Within G₀W₀@HSE06, InGa3Sb4 (P-43m) (start: HSE06) is found to have a smallest direct quasiparticle gap from G0W0 on top of HSE06 of 0.59 eV and a smallest vertical gap relative to the band gap E_g, both from HSE06-based G₀W₀ of 0.00 eV. In the lab, Ga0.75In0.25Sb (alloy, F-43m) shows a band gap of 0.5 eV (polycrystal, 300 K, electrical and optical).